Computed values

Formula	Symmetry	Theory	B$_{0}$ [GPa]
Sr-Zn-Al compound SrZn$_{2}$Al$_{2}$	No. 123	MACE-MPA-0 (machine-learned potential)	53
Zr-Mo-Au compound Zr$_{2}$MoAu	No. 225	HSE06	158
Hg$_{3}$ZnS$_{3}$Te	No. 31	Stillinger-Weber (force field)	66
Ta-Nb-Rh compound Ta$_{3}$Nb$_{2}$Rh	No. 123	PBEsol	216
Zn$_{2}$MgS$_{2}$Te	No. 44	PBEsol	60
barium radium fluoride (Ba$_{3}$RaF$_{8}$)	No. 221	PBEsol	60
Al2SeS	R3m	PET-MAD-S 1.6+D3(BJ) (machine-learned potential)	23
cubic AuZr3N	Pm-3m, cubic	MACE-MPA-0 (machine-learned potential)	141
Sr$_{3}$BaI$_{4}$Br$_{4}$	No. 6	PBEsol	31
PtRhCu10	C2/m	PBEsol	187
thallium gallium aluminum arsenide (Tl$_{2}$Ga$_{2}$AlAs$_{5}$)	No. 160	PBEsol	58
Mg-Pt-Pd compound MgPtPd$_{2}$	No. 123	optPBE-vdW	144
indium gallium aluminum phosphide (InGa$_{2}$Al$_{3}$P$_{6}$)	No. 25	PBEsol	83
GaIn$_{3}$SeS$_{3}$	No. 6	PET-OMat-S (machine-learned potential)	14
Ta-W-Mo compound TaWMo$_{2}$	No. 12	PBEsol	274
HfNbGe2	R-3m	PET-MAD-S 1.6 (machine-learned potential)	139
indium gallium phosphide (In$_{5}$GaP$_{6}$)	No. 156	PBEsol	68
CdMg4S2Se3	Imm2	PBEsol	52
Ga3BN4	P-43m	PET-OMAD-S (machine-learned potential)	220
SnMg$_{2}$SiP$_{4}$	No. 82	MACE-MPA-0 (machine-learned potential)	77
GaBAsSb	P3m1	PET-MAD-S 1.6 (machine-learned potential)	75
calcium rhodium lithium nitride (Ca$_{2}$RhLiN)	No. 123	PBEsol	70
Ta3Mo2WB6	C2	PET-OMat-S (machine-learned potential)	289
strontium platinum selenide (Sr$_{2}$PtSe)	No. 123	PET-MAD-S 1.6+D3(BJ) (machine-learned potential)	46
gold aluminum telluride (AuAlTe$_{2}$)	No. 166	PET-OMat-S+D3(BJ) (machine-learned potential)	49
hafnium niobium carbide (Hf$_{3}$NbC$_{4}$)	No. 65	HSE06	269
MgCd$_{2}$S$_{2}$Te	No. 44	PBEsol	52
MgSnSeO6	P312	SevenNet-0+D3(BJ) (machine-learned potential)	127
Ga$_{2}$In$_{2}$S$_{3}$Se	No. 160	rVV10	32
Ta-Ag-Au compound Ta$_{10}$AgAu	No. 12	PBEsol	207
lanthanum aluminum germanide (La$_{3}$Al$_{4}$Ge$_{2}$)	No. 189	PBEsol	73
AgCuZnGeTe4	I-4	PBEsol	52